First-principles data

Within r2SCAN+rVV10, one Ne atom in non-crystalline GeSe2 (at one cell's bottleneck, in a ring of 10 Ge and 10 Se atoms, centred 2.53 Å from the nearest atom of the undisturbed glass, closest contact Ne to Se 2.77 Å, at the transition state) (remark: a learned potential made the glass; the top is approximate, as no saddle converged) is found to have a Bader charge of Ne of -0.06 e, a largest displacement of an atom of the glass of 0.47 Å and a strain energy of the glass of 0.17 eV.